DFT results

Within RPBE//r2SCAN+rVV10, H2 adsorbed on a full inhibitor layer of diethyl sulfide (bound by Et2S → C2H5S* + C2H5*; 2.7 per nm²) on clean tungsten (110) surface (lateral cell area: 1.48 nm²) (remark: r2SCAN+rVV10 missed its lab check on layers' densities and losses; the reference surface relaxed to a lower form) is found to have a molecular adsorption energy, E(surface + molecule) − E(surface) − E(molecule) of 0.01 eV. Tetrakis(dimethylamido)hafnium adsorbed on a full inhibitor layer of isopropanol (bound by iPrOH + OH* → C3H7O* + H2O; 5.0 per nm²) on amorphous HfO₂ with 6.7 OH per 100 Å² of surface (lateral cell area: 1.19 nm²) was studied in r2SCAN+rVV10 (remark: not checked against measurements; one patch of a glass that a learned potential made), where its molecular adsorption energy, E(surface + molecule) − E(surface) − E(molecule) equals -0.74 eV. Tricarbonyl(trimethylenemethane)ruthenium adsorbed on a full inhibitor layer of 1,3-dimethylimidazol-2-ylidene (bound by IMe → C5H7N2* + ½ H2; 3.4 per nm²) on bare TiN(100) surface (lateral cell area: 1.78 nm²) was studied in rev-vdW-DF2//r2SCAN+rVV10 (remark: not checked against measurements; its electronic state is in doubt), where its molecular adsorption energy, E(surface + molecule) − E(surface) − E(molecule) equals -0.59 eV. H2 adsorbed on a full inhibitor layer of benzaldehyde (bound by benzaldehyde → C7H5O* + ½ H2; 2.5 per nm²) on clean ruthenium (0001) surface (lateral cell area: 1.57 nm²) was studied in RPBE//r2SCAN+rVV10 (remark: r2SCAN+rVV10 missed its lab check on layers' densities and losses; includes a rearrangement of the surface), where its molecular adsorption energy, E(surface + molecule) − E(surface) − E(molecule) equals 0.25 eV. Triisobutylaluminium adsorbed on a full inhibitor layer of (dimethylamino)trimethylsilane (bound by SiMe3(NMe2) + H* → SiC3H9* + C2H7N; 0.7 per nm²) on methylated amorphous SiO2 (a model of SiOCH), with 2.8 Si-CH3 and 1.4 OH per nm² (1.45 nm² cell) was studied in r2SCAN+rVV10 (remark: not checked against measurements; one patch of a glass that a learned potential made; the slab may have a lower form), where its molecular adsorption energy, E(surface + molecule) − E(surface) − E(molecule) equals -0.83 eV.